DFT results

[Si(C$_{4}$H$_{3}$O$_{6}$)(OH)$_{3}$]²⁻(aq), trigonal bipyramidal, singlet, ligand bound by 1 alcohol O and 1 carboxyl O, protonated at alcohol O; ligand, in any protonation state: L-tartrate by B3LYP-D4/C-PCM with no outer waters → bond length from Si to the ligand's alcohol O 1.680 Å, Si–O(carboxyl) distance 1.980 Å, shortest bond distance r(Si–OH) 1.674 Å, maximum Si–OH bond distance 1.702 Å
[Si(C$_{4}$H$_{5}$O$_{6}$)(OH)$_{3}$](aq), tetrahedral, singlet, ligand bound by 1 alcohol O, protonated at alcohol O and carboxyl O ×2; ligand, in any protonation state: L-tartrate by B3LYP-D4/C-PCM with no outer waters → bond length from Si to the ligand's alcohol O 1.639 Å, shortest bond distance r(Si–OH) 1.630 Å, maximum Si–OH bond distance 1.635 Å
[SiO(C$_{2}$H$_{5}$O$_{2}$)(OH)$_{2}$]⁻ dissolved in water, tetrahedral, singlet, ligand bound by 1 alcohol O, protonated at alcohol O; ligand, in any protonation state: ethylene glycol by B3LYP-D4/C-PCM with no outer waters → bond length from Si to the ligand's alcohol O 1.666 Å, length of the terminal Si–oxo bond 1.576 Å, r(Si-OH) 1.664 Å